Simulation summary

orthorhombic AsOBr (No. 57) was studied in r²SCAN+rVV10, where its crystallographic density D$_x$ equals 4.11 g/cm3, its E$_{hull}$ (compound itself excluded from the hull) equals 45 meV per atom and its cohesive energy E$_c$ equals 3.35 eV per atom.
Within r2SCAN meta-GGA, cubic ScCl$_3$ (No. 221) is found to have a magnetic moment per atom of 0.00 Bohr magnetons per atom.
Within r2SCAN meta-GGA, Ti4GaC3 (R-3m) is found to have a crystallographic density D$_x$ of 5.19 g/cm3, an E$_{hull}$ (compound itself excluded from the hull) of 15 meV per atom, a cohesive energy E$_c$ of 6.48 eV per atom and a D(E$_F$) of 0.23 per eV per atom.
KAg2VS4 (I-42m) was studied in r2SCAN meta-GGA, where its crystallographic density D$_x$ equals 3.84 g/cm3, its E$_{hull}$ (compound itself excluded from the hull) equals 17 meV per atom and its cohesive energy E$_c$ equals 3.67 eV per atom.